Computed values

Crystal; Space group; Theory; Remark; Result
C22H24O4; P-1; r²SCAN+rVV10; doubtful: the cell isn't fully relaxed; hole effective mass mh* harmonically averaged over directions 6.815 mₑ
Bi3GaS3Te3; Pm; r²SCAN+rVV10; -; average Ga-site bond length (6 nearest neighbors) 2.894 angstrom